First-principles data

rev-vdW-DF2 predicts that carbon tetrafluoride (CF<sub>4</sub>) in I-43m, no. 217 has a total magnetic moment per atom of 0.00 Bohr magnetons per atom.

a learned potential, harmonic, on a structure that the potential relaxed and DFT didn't predicts that sodium manganese aluminum fluoride (Na<sub>5</sub>Mn<sub>2</sub>AlF<sub>12</sub>) in P-1, no. 2 has a lowest Γ-point optical phonon frequency from a machine-learned potential (negative if imaginary) of 41 cm⁻¹, a MLIP highest zone-center phonon frequency without the non-analytical correction of 625 cm⁻¹, a lowest phonon frequency at cell-doubling wavevectors from a machine-learning potential (negative if imaginary) of 48 cm⁻¹, an imaginary soft-mode frequency from an ML potential (most negative value, 0 if none) of 0 cm⁻¹, a phonon ω<sub>max</sub> (MLIP) of 674 cm⁻¹ and a MLIP-predicted mean phonon wavenumber of 262 cm⁻¹.

r2SCAN meta-GGA gives In<sub>8</sub>Pb<sub>2</sub>Sn intermetallic in C2/m, no. 12 a formation energy of 0.03 eV per atom.

r2SCAN meta-GGA predicts that a (0001) slab of BaPt<sub>3</sub> intermetallic in R-3m, no. 166 has an electron work function of 1.55 eV.

HSE06 hybrid DFT gives thallium yttrium sulfide (TlYS<sub>2</sub>) in P6<sub>3</sub>/mmc, no. 194 a computed energy gap of 2.07 eV.

r²SCAN+rVV10 gives InBi3Sb6 in R-3m a bulk elastic modulus of 58 GPa.

r2SCAN meta-GGA predicts that Ga<sub>2</sub>HgCs<sub>4</sub>SiTe<sub>8</sub> in Cc, no. 9 has a mass density of 4.85 g/cc, a signed distance to the hull of all other phases (positive above) of 16 meV per atom and an energy of cohesion of 2.77 eV per atom.

r²SCAN+U predicts that tetragonal scheelite BiVO4 in I41/a has a rigidity modulus of 46 GPa and a tensile modulus of 125 GPa.

r²SCAN+rVV10 gives a (021) slab of lithium titanium selenide (Li<sub>2</sub>TiSe<sub>3</sub>) in C2/m, no. 12 a surface energy per unit area of 0.48 J/m^2.

perturbation theory (r²SCAN) gives silver copper vanadium selenide (AgCu<sub>2</sub>VSe<sub>4</sub>) in P-42m, no. 111 (temperature: 600, bands: hse06, carriers: holes, doping: 19) an ε<sub>∞</sub> (AMSET input) of 7.1.

r²SCAN+rVV10 gives 2H-molybdenum ditelluride a largest eigenvalue of κ<sub>lat</sub> (r2SCAN, phonon BTE, T = 300 K) of 26.13 W m⁻¹ K⁻¹.

r2SCAN meta-GGA gives magnesium gallium hafnium nitride (MgGa<sub>2</sub>HfN<sub>4</sub>) in R-3m, no. 166 a rigidity modulus of 108 GPa and a tensile modulus of 271 GPa.

r2SCAN meta-GGA gives a (010) slab of Co<sub>5</sub>Ni<sub>7</sub> intermetallic in Cmmm, no. 65 a surface energy per unit area of 2.61 J/m^2.

r2SCAN meta-GGA gives cesium aluminum oxide (Cs<sub>8</sub>AlO<sub>4</sub>) in I-42m, no. 121 a cell volume per atom of 53.0 Å³ per atom.

r2SCAN meta-GGA predicts that lithium metavanadate (LiVO<sub>3</sub>) in Pbcn, no. 60 has an ε<sub>∞</sub> (r2SCAN) of 3.61.

r2SCAN meta-GGA predicts that thorium indium nitride (Th<sub>2</sub>InN) in P4/nmm, no. 129 has a mass density of 9.53 g/cc, an energy of cohesion of 5.76 eV per atom and a DOS at E<sub>F</sub> of 0.446 per eV per atom.

HSE06 hybrid DFT predicts that Ca3Be3Te2O12 in Ia-3d has a computed direct band gap of 5.38 eV.

r2SCAN meta-GGA predicts that titanium niobium boride (Ti<sub>2</sub>NbB<sub>6</sub>) in P6/mmm, no. 191 (spin-orbit: if heavy) has a ρ<sub>ph</sub>(300 K) along the best-conducting direction (r2SCAN, SOC-corrected where applicable) of 6.70 μΩ-cm, a resistivity along the most resistive direction divided by that along the least resistive (r²SCAN, any spin-orbit correction included) of 1.10, a phonon-limited electrical resistivity at 77 K from the Ziman formula of 0.29 μΩ-cm, a relative increase in electron-phonon resistivity with temperature at 300 K in r²SCAN (spin-orbit correction included, if any) of 0.513 % per K, a Drude relaxation time at 300 K (r2SCAN, with any spin-orbit correction) of 20.2 fs and an unscreened plasma frequency (r2SCAN, spin-orbit corrected where applicable) of 5.92 eV.

DFT-LDA predicts that NaPt<sub>2</sub>Be<sub>2</sub> intermetallic in I4/mmm, no. 139 has a rigidity modulus of 39 GPa and a tensile modulus of 97 GPa.

r2SCAN meta-GGA gives a (110) slab of iron platinum phosphide (FePtP<sub>6</sub>) in Pn-3, no. 201 (spin-restricted) a surface energy per unit area of 1.64 J/m^2.

HSEsol predicts that cadmium zinc phosphide (CdZnP<sub>4</sub>) in C2, no. 5 has a total magnetic moment per atom of 0.00 Bohr magnetons per atom.

r²SCAN+rVV10 predicts that Mo2Re in P-3m1 has a bulk elastic modulus of 315 GPa.

perturbation theory (r²SCAN) gives pyrite-type CdS<sub>2</sub> (temperature: 900, bands: hse06, carriers: electrons, doping: 19) an ε<sub>∞</sub> (AMSET input) of 6.7.

r2SCAN meta-GGA gives rutile tin dioxide in P4<sub>2</sub>/mnm, no. 136 a Fröhlich α<sub>e</sub> of 1.01, a binding energy of the large electron polaron of 73.0 meV, a Fröhlich polaron mass for electrons of 0.263 m_e, a hole Fröhlich coupling constant α of 2.63, a large hole polaron binding energy of 195.5 meV and a m<sub>pol</sub>* (large hole polaron) of 2.592 m_e.